DFT results

Task: estimate the RPBE//rev-vdW-DF2 result for the reaction NHNH* → 2 NH* on Ir(100) (remark: not checked against measurements).
Answer: ΔE of reaction with adsorbates at infinite separation -0.46 eV

Q: What does RPBE//r²SCAN+rVV10 give for the etch step (*N)SiF3 + Cl(g) → *N• + SiClF3(g) (Cl• breaking the last Si-N back bond, from the Si side; once the site has reacted with 2 HF) on amorphous Si3N4 with 4.3 F and 4.3 NH per nm² (initial bond lengths at one Si site: Si–F 1.57, 1.58, 1.58 Å, Si–N 1.67 Å, cell area 1.16 nm²) (remark: not checked against measurements; its edge-sharing tetrahedra may be unusually reactive; one patch of a glass that a learned potential made; one site of one small amorphous model; the product is barely a minimum; the surface is metastable, as it has a lower form; without the halogen atom's spin-orbit coupling)?
A: The energy of reaction from the isolated reactants to the adsorbed products, without desorption is -0.10 eV.

Task: estimate the r²SCAN+rVV10//rev-vdW-DF2 result for the reaction SiH4* → SiH3* + H* on Si-terminated MnP-type RhSi(011) (axes b < a < c) precovered with 15.2 Si per nm² (1.58 nm² cell) (remark: not checked against measurements).
Answer: ΔE of reaction with adsorbates at infinite separation -1.10 eV

Task: estimate the optB88-vdW//rev-vdW-DF2 result for the reaction Ru(acac)2(CO)* → Ru(acac)(CO)* + acac* on Al/Ru-terminated RuAl(110) (acac: acetylacetonate) (remark: this method puts whole depositions too far uphill).
Answer: ΔE of reaction with adsorbates at infinite separation -0.45 eV

Task: estimate the optB88-vdW//rev-vdW-DF2 result for CH2CHCHCH2(ads) → CH2CHCCH2(ads) + H(ads) on Rh(211) at an O precoverage of 5.6 nm⁻² (lateral cell area: 1.07 nm²) (remark: not checked against measurements; the layer rearranges into a higher form than its reference, and a lower one may exist; the search may have missed a lower arrangement of the layer).
Answer: ΔE of reaction with adsorbates at infinite separation 0.73 eV

Q: What does rev-vdW-DF2 on r²SCAN+rVV10 geometries give for the reaction Si-O + H2 → Si-H + H-O of one molecule with one Si-O bond in a-SiO_x with x = 1.5 (simulation cell: Si44O66) (one site chosen for a low TS energy: bond length 1.66 Å, Si under attack bound to 3 O and 1 Si, departing O bound to 2 Si, ∠Si–O–Si = 121°) (remark: the same calculation in r2SCAN+rVV10 missed its lab check on reaction energies; the glass is a bond-switching model)?
A: The product-state energy with the free molecule plus empty glass as the zero of energy (negative = more stable) is 1.27 eV.

Task: estimate the RPBE//rev-vdW-DF2 result for the reaction Mo(PF3)6* → Mo(PF3)5* + PF3* on Mo(110) precovered with 4.6 N per nm² (1.75 nm² cell) (remark: this method puts whole depositions too far uphill; the layer rearranges into a higher form than its reference, and a lower one may exist; an adsorbed state may be short-lived; the search may have missed a lower arrangement of the layer).
Answer: ΔE of reaction with adsorbates at infinite separation 0.30 eV

Task: estimate the r²SCAN+rVV10 result for the etch step *WOF + *F → WOF2(g) (the W is an adatom, and takes F from the terrace) on W(110) with 0.9 F per nm² on its terrace (1.13 nm² cell) (remark: not checked against measurements).
Answer: reaction energy excluding product desorption 0.37 eV

Q: What does rev-vdW-DF2 give for the bond scission of adsorbed CH3NC(CH3)NCH that gives CH3NC(CH3)NC* and H* on cobalt (0001) (remark: not checked against measurements)?
A: The ΔE of reaction with adsorbates at infinite separation is -0.18 eV.

Task: estimate the RPBE//rev-vdW-DF2 result for the reaction Al(EtCp)Cl2* → AlCl2* + (EtCp)* on Al-terminated NiAl(100) (remark: this method puts whole depositions too far uphill; an adsorbate's ring lies on the surface, and has nearly left its metal).
Answer: ΔE of reaction with adsorbates at infinite separation -0.63 eV

Task: estimate the r²SCAN+rVV10//rev-vdW-DF2 result for CH3CCH* → CH2CCH* + H* on Co/Si-terminated CoSi2(110) (remark: not checked against measurements).
Answer: ΔE of reaction with adsorbates at infinite separation 0.56 eV

Q: What does r²SCAN+rVV10//rev-vdW-DF2 give for the reaction Si2H6* → 2 SiH3* on Si-terminated tetragonal MoSi2(112) precovered with 2.4 (CH3)3CN per nm² (lateral cell area: 1.65 nm²) (remark: not checked against measurements)?
A: The ΔE of reaction with adsorbates at infinite separation is -0.87 eV.